LDA gives a free-standing 2D crystal of 1T-HfSe₂ (#164) (3-layer) an electron affinity of 5.4 eV.
optB88-vdW predicts that the neutral oxygen vacancy (site 5 of 6) in Ba₂SrTi₃O₉ (#25) (30-atom supercell) (remark: doubtful: the moment doesn't fit the electron count, so bands are partly filled on this k-mesh) has a net spin moment of the cell of 1.383 μB and a largest spin moment on one atom of 0.375 μB.
HSE06@PBE gives a neutral nitrogen interstitial in InGaAl₂N₄ (#111) (32-atom supercell) (remark: doubtful) a calculated widest gap near the Fermi level of 2.069 eV.
r2SCANh+D4 gives Ga₃Al₉O₁₆N₂ (#1) (middle one of the dopant pairs) (remark: doubtful) a calculated widest gap near the Fermi level of 2.933 eV.
PBE+D3(BJ) gives the (100) surface of theta-Al2O3 (C2/m) (22.7 Å film) an electron affinity of 2.2 eV. As measured, Al2O3 (phase not stated) has an electron affinity of 1.92 eV.
PBE+D3(BJ) predicts that Ti2CO2 (I-4m2) has a lattice constant a of 3.274 Å and a lattice constant c of 11.71 Å.
PBEsol gives the (010) surface of orthorhombic NiGe (Pnma) (3.5 Å film) a work function of 4.9 eV.
PBEsol gives LaLu₅Al₂O₁₂ (#8) a calculated band gap of 3.9 eV.
rVV10 gives Cd₂AsPSe₆ (#146) a shear modulus (Hill average) of 14.78 GPa, a Young's modulus (Hill average) of 38.16 GPa, a highest zone-centre vibration of the computed cell of 393.7 cm⁻¹, an energy of mixing from CdPSe3 and CdAsSe3 in the R-3 structure of 2.756 meV/atom and a Poisson's ratio (Hill average) of 0.291.
PBE+D3(BJ) predicts that a free-standing 2D crystal of 4H-PbI₂ (1 monolayer) has a cleavage energy of 0.2 J/m².
PBEsol gives a selenium substitutional on chlorine in K₂PtCl₄ (#123) (1-in-16 replacement) a net spin moment of the cell of 1 μB and a largest spin moment on one atom of 0.345 μB.
PBEsol predicts that the (11-20) surface of MgZnSe2 (P3m1) (8.2 Å film) has a calculated band gap of 2.4 eV.
SevenNet-l3i5 (machine-learned potential) gives In₆P₂Sb₃As (#25) a formation energy of -0.2 eV per atom.
r2SCAN predicts that MgPbS₂ (#59) has a lattice constant a of 3.851 Å, a lattice constant b of 5.743 Å, a lattice constant c of 8.058 Å, a density of 5.510 g/cm³, a mean distance to the nearest neighbour of 2.663 Å and a shortest distance between two atoms of 2.588 Å.
TPSS predicts that ZnCr₂O₄ (#141) has a calculated widest gap near the Fermi level of 1.661 eV and a calculated gap between filled and empty levels of 1.661 eV.
PBE gives a (100)-oriented surface of Mn₂Al₅ (#127) (4.4-Å-thick slab) a surface energy of 1.6 J/m².